NaCrSe2 (space group R-3m), +1.5% shear strain between [0001] and [1-100]
functional: DFT-PBEsol
largest local spin magnetic moment μ_spin: 2.794 Bohr magnetons
strain energy per atom: 0.382 meV per atom
shear stress τ: 0.422 GPa
experiment: unstrained NaCrSe2 (R-3m): ordered moment = 2.3 μB (for Cr, neutron diffraction)

ZrTa4C5 (space group R-3m), -3% biaxial strain in the (0001) plane
functional: LDA (VWN)
near-Fermi-level density of states (DOS, window half-width ≈ 0.2 eV): 0.281 states/eV per atom

cubic SnPdNi2 (space group Fm-3m)
functional: optB88-vdW
near-Fermi-level density of states (DOS, window half-width ≈ 0.2 eV): 0.633 states/eV per atom
Fermi velocity averaged over the Fermi surface: 5.365 10⁵ m/s

trigonal ordered Sn0.5Si0.5O2 (space group P321)
functional: DFT-PBEsol
remark: doubtful
lattice parameter along the a axis: 5.314 Å